DFT results

Task: estimate the r2SCAN result for Mn4Zn3Ga2 (I4/mmm).
Answer: largest atomic moment 3.81 μB, magnetisation 0.00 T, size of the spin polarisation at Fermi level 0.00 % and lead of parallel spins over the best other order -17 meV per magnetic atom